Simulation summary

Q: What does r2SCAN+rVV10 give for C2H2F3KO4S (No. 14)?
A: The mean atoms-in-molecules (AIM) basin volume for K is 19.0 Å3, the mean atoms-in-molecules (AIM) basin volume for H is 5.5 Å3, the mean atoms-in-molecules (AIM) basin volume for C is 5.3 Å3, the mean atoms-in-molecules (AIM) basin volume for O is 16.8 Å3, the mean atoms-in-molecules (AIM) basin volume for S is 3.6 Å3 and the mean atoms-in-molecules (AIM) basin volume for F is 15.6 Å3.

Task: estimate the DFT-r2SCAN result for FeCo3 (No. 139).
Answer: interband imaginary permittivity ε″ at 0.5 eV 36, interband imaginary permittivity ε″ at 0.75 eV 27, interband imaginary permittivity ε″ at 1 eV 29, interband imaginary permittivity ε″ at 1.25 eV 26, interband imaginary permittivity ε″ at 1.5 eV 23 and interband imaginary permittivity ε″ at 2 eV 22

Task: estimate the r2SCAN+rVV10 result for Cs5RuO4F2 (No. 38).
Answer: electron effective mass 43.00 m_e

Task: estimate the r2SCAN shifted to the HSE06 gap result for Na2Ni2ZrS4 (P-1).
Answer: 589 nm refractive index for polarization 43° off the c-axis 2.66, 589 nm refractive index along an indicatrix axis inclined at 32° to a 2.83 and refractive index at 589 nm in a direction 38° from the b axis 3.75

Q: What does r2SCAN+U+rVV10 give for Ag6CuCl8 (No. 2)?
A: The theoretical smallest direct band-gap energy E_g,dir is 0.28 eV.

Q: What does DFT-r2SCAN give for CaYPd4In2 (P-6m2)?
A: The L* value is 75, the colour parameter a* is 8, the color parameter b* is 5 and the CIELAB chroma is 10.

Q: What does DFT-r2SCAN give for Mg3Pd3Ga8 (No. 71)?
A: The energy width ΔE of the hyperbolic window is 0.00 eV and the mean ε2 over 800–2500 nm (interband only, no Drude term) is 45.

Q: What does DFT-r2SCAN give for ScSbSe (P4/nmm)?
A: The magnitude of e²qQ/h at the Sb site is 377 MHz, the highest nuclear quadrupole resonance frequency of antimony is 113 MHz, the EFG V_zz (Se) is -2.16 ×10²¹ V/m² and the EFG asymmetry (Se) is 0.00.

Q: What does r2SCAN+rVV10 give for C11H12ClN3O (No. 2)?
A: The elastic stiffness C11 is 19.5 GPa, the elastic stiffness C12 is 6.2 GPa, the elastic stiffness C13 is 11.6 GPa, the elastic stiffness C22 is 32.1 GPa, the elastic stiffness C23 is 15.0 GPa and the elastic stiffness C33 is 30.3 GPa.

Q: What does DFT-r2SCAN give for Mg3Hg (P63/mmc)?
A: The interband imaginary permittivity ε″ at 0.5 eV is 25, the interband imaginary permittivity ε″ at 0.75 eV is 10, the interband imaginary permittivity ε″ at 1 eV is 18, the interband imaginary permittivity ε″ at 1.25 eV is 37, the interband imaginary permittivity ε″ at 1.5 eV is 76 and the interband imaginary permittivity ε″ at 2 eV is 41.

Q: What does DFT-r2SCAN give for Ti2Zn2Al (No. 65)?
A: The interband imaginary permittivity ε″ at 3 eV is 11 and the interband imaginary permittivity ε″ at 5 eV is 13.

Task: estimate the r2SCAN+U shifted to the HSE06 gap result for LiPbMnO4 (No. 74).
Answer: static refractive index n(0) 2.09, ε_inf 4.38, refractive index at a wavelength of 589 nm 2.19, birefringence in the long-wavelength limit 0.193, birefringence at 589 nm 0.204 and E_onset (direct absorption, α = 1/μm) 2.80 eV

Task: estimate the DFT-r2SCAN result for V3PdN (Pm-3m).
Answer: theoretical band-gap energy 0.0 eV

Task: estimate the DFT-r2SCAN result for CrCoRh2 (No. 139).
Answer: EFG V_zz (Cr) -0.94 ×10²¹ V/m², EFG asymmetry (Cr) 0.00, magnitude of e²qQ/h at the Cr site 3.41 MHz, highest nuclear quadrupole resonance frequency of chromium 1.70 MHz, EFG V_zz (Co) 1.99 ×10²¹ V/m² and EFG asymmetry (Co) 0.00

Task: estimate the DFT-r2SCAN result for La2RhZnIn (P21/m).
Answer: La-5d N(E_F) per eV per La atom 0.55, La-4f N(E_F) per eV per La atom 0.068, Rh-4d N(E_F) per eV per Rh atom 0.23, Zn-3d N(E_F) per eV per Zn atom 0.009, In-5s N(E_F) per eV per In atom 0.013 and In-5p N(E_F) per eV per In atom 0.52

Task: estimate the r2SCAN+U result for Cs3Zn2CoF9 (No. 166).
Answer: F 2p orbital occupancy per atom 5.8 and centre of gravity of the occupied F 2p states with respect to the top of the valence band -3.47 eV

Q: What does DFT-r2SCAN give for CoGe (P63/mmc)?
A: The mean atoms-in-molecules (AIM) basin volume for Co is 11.9 Å3 and the mean atoms-in-molecules (AIM) basin volume for Ge is 14.8 Å3.

Q: What does DFT-HSE06 give for Ba2CaIr3O12 (C2/m)?
A: The theoretical E_g (one spin channel) is 0.53 eV.

Task: estimate the DFT-r2SCAN result for ScPd9Bi2 (P4/mmm).
Answer: ⟨q_Bader⟩(Sc) 1.68 e, ⟨q_Bader⟩(Pd) -0.34 e and ⟨q_Bader⟩(Bi) 0.67 e

Q: What does r2SCAN shifted to the HSE06 gap give for Al2SiSe (No. 122)?
A: The static refractive index n(0) is 2.95, the ε_inf is 8.70, the refractive index at a wavelength of 589 nm is 3.36, the birefringence in the long-wavelength limit is 0.046, the birefringence at 589 nm is 0.102 and the E_onset (direct absorption, α = 1/μm) is 2.45 eV.

Task: estimate the DFT-r2SCAN result for V3Ni5Sb5 (No. 5).
Answer: Sb 5p orbital occupancy per atom 3.7 and centre of gravity of the occupied Sb 5p states with respect to the top of the valence band -3.34 eV

Task: estimate the r2SCAN+SOC result for Y2Ni16Al (R3m).
Answer: magnetic anisotropy energy density 0.48 MJ/m³, MCA energy 0.044 meV per magnetic atom, anisotropy field 3.8 T, magnetic hardness parameter √(K/(μ₀M_s²)) 2.47, upper limit of the energy product 20 kJ/m³ and μ₀M_spin 0.31 T

Task: estimate the r2SCAN+rVV10 result for CsRbCu2S2 (No. 11).
Answer: hole effective mass along b 0.24 m_e and hole effective mass along [001] 11 m_e

Q: What does DFT-r2SCAN give for Ca4MnN4 (P-1)?
A: The effective electron mass along a direction 2° from [010] is 1.4 m_e, the electron m* at 6° relative to the a–b plane normal is 7.8 m_e and the electron effective mass perpendicular to the bc plane is 12 m_e.